First-principles data

With r²SCAN on HSE06 geometries, we obtain for N on O's site next to interstitial Cu in α-Al2O3 (space group R-3c) (charge +1, spin 1/2, about C1 symmetry, nucleus: O with 4 Al at 1.89 to 2.12 Å and 1 Cu at 2.04 Å, 2.04 Å from the atom with the most spin) (remark: in a test radical the isotropic part was over 25% off the all-electron value) an a_iso(¹⁷O) of -16.6 MHz and an axial component of the ¹⁷O hyperfine tensor, (A∥ − A_iso)/2 of -7.50 MHz. Calculations on C on O's site next to Ta on Hf's site in monoclinic HfO2 (space group P21/c) (charge -2, spin 1/2, on the O site with 4 Hf at a mean 2.20 Å, about C1 symmetry, nucleus: O with 2 Hf at 2.03 to 2.11 Å and 1 Ta at 2.08 Å, 2.08 Å from the atom with the most spin) with PBEsol on HSE06 geometries yield an a_iso(¹⁷O) of 4.06 MHz, an axial component of the ¹⁷O hyperfine tensor, (A∥ − A_iso)/2 of -1.97 MHz, a quadrupolar coupling constant χ of oxygen-17 of -1.60 MHz and a Voronoi spin population of the atom of 0.038 electrons. With DFT-HSE06, we obtain for Nb on Zr's site next to a vacancy of O in monoclinic ZrO2 (space group P21/c) (charge +2, spin 1/2, on the O site with 3 Zr at a mean 2.09 Å, about C1 symmetry, nucleus: O with 1 Nb at 1.93 Å and 2 Zr at 2.18 to 2.24 Å, 1.93 Å from the atom with the most spin) an a_iso(¹⁷O) of 3.25 MHz, an axial component of the ¹⁷O hyperfine tensor, (A∥ − A_iso)/2 of -3.14 MHz, a Voronoi spin population of the atom of 0.017 electrons, a s-orbital spin population in the atom's PAW sphere of -0.001 electrons and a p-orbital spin population in the atom's PAW sphere of -0.007 electrons. With r²SCAN on HSE06 geometries, we obtain for an oxygen interstitial next to a tantalum-for-hafnium substitution in ordered Hf0.5Zr0.5O2 (space group No. 7) (polar orthorhombic phase, Hf and Zr in alternate (001) planes, charge -2, spin 1/2, about C1 symmetry, nucleus: O with 1 Ta at 2.03 Å, 1 Hf at 2.12 Å and 1 Zr at 2.18 Å, 2.03 Å from the atom with the most spin) (remark: in a test radical the isotropic part was over 25% off the all-electron value) an a_iso(¹⁷O) of -3.30 MHz and an axial component of the ¹⁷O hyperfine tensor, (A∥ − A_iso)/2 of -4.73 MHz.